First-principles data

According to HSE06 hybrid DFT, Rh on Ga's site in zinc-blende GaP (F-43m) (in its lowest form at each charge) (remark: the spin is unsure; not checked against measurements) has an isotropic elastic dipole in charge state -1 with the Fermi level at the VBM (positive for lattice expansion) of -1.3 eV.
According to DFT (PBEsol), Mg on Ti's site in rock-salt TiC (Fm-3m) (remark: not checked against measurements) has a one third of the trace of the isotropic elastic dipole tensor, Tr(P)/3 (positive if the defect expands the lattice) of 4.5 eV.
At the r2SCAN meta-GGA level, interstitial He in cubic BAs (F-43m) (in the lowest form on its migration path) (remark: not checked against measurements) shows a diagonal component of the isotropic elastic dipole tensor, P$_{11}$ = P$_{22}$ = P$_{33}$ (charge state 0, positive for lattice expansion) of 4.3 eV.
According to HSE06 hybrid DFT, a substitutional vanadium impurity at the Si site in 3C-silicon carbide (lowest-energy configuration for each charge state) (remark: not checked against measurements) has an isotropic elastic dipole in charge state +1 with the Fermi level at the VBM (positive for lattice expansion) of 2.5 eV.
According to r2SCAN meta-GGA, an interstitial Ar atom in calcium fluoride (Fm$\bar{3}$m) (ground-state configuration along the migration path) (remark: not checked against measurements) has a diagonal component of the isotropic elastic dipole tensor, P$_{11}$ = P$_{22}$ = P$_{33}$ (charge state 0, positive for lattice expansion) of 12.1 eV.
According to HSE06 hybrid DFT, Cd on a lattice site in germanium (lowest-energy configuration for each charge state) has an isotropic elastic dipole in charge state -2 with the Fermi level at the VBM (positive for lattice expansion) of 5.9 eV.
According to r2SCAN meta-GGA, Ge on Zn's site in zinc-blende ZnSe (F-43m) (in its lowest form at each charge) (remark: not checked against measurements) has an isotropic elastic dipole in charge state +2 with the Fermi level at the VBM (positive for lattice expansion) of 5.0 eV.
According to DFT (PBEsol), Re on Fe's site in bcc Fe (Im-3m) (remark: the same calculation in RPBE missed its lab check) has a one third of the trace of the isotropic elastic dipole tensor, Tr(P)/3 (positive if the defect expands the lattice) of 7.3 eV.
According to HSE06 hybrid DFT, an interstitial Zr atom in indium phosphide (ground-state configuration along the migration path) (remark: the same calculation in r2SCAN missed its lab check) has an isotropic elastic dipole in charge state +4 with the Fermi level at the VBM (positive for lattice expansion) of 16.6 eV.
At the DD-r2SCAN level, a Sb-on-Ga antisite in gallium antimonide (lowest-energy configuration for each charge state) (remark: not checked against measurements) shows an isotropic elastic dipole in charge state +2 with the Fermi level at the VBM (positive for lattice expansion) of 7.3 eV.